pair of neutral Al and Os atoms in vacuum, lowest state found, referenced to the free atoms by scalar-relativistic r2SCAN (remark: not checked against measurements) -> interaction energy ΔE_int at 0.6 Å 780.2 eV, interaction energy ΔE_int at 0.7 Å 459.7 eV, interaction energy ΔE_int at 0.8 Å 283.6 eV
pair of neutral Ar and Te atoms in vacuum, lowest state found, referenced to the free atoms by scalar-relativistic Hartree-Fock (remark: not checked against measurements) -> interaction energy ΔE_int at 0.6 Å 998.1 eV, interaction energy ΔE_int at 0.7 Å 598.3 eV, interaction energy ΔE_int at 0.8 Å 379.1 eV, interaction energy ΔE_int at 0.9 Å 253.2 eV, interaction energy ΔE_int at 1 Å 173.8 eV, interaction energy ΔE_int at 1.1 Å 120.9 eV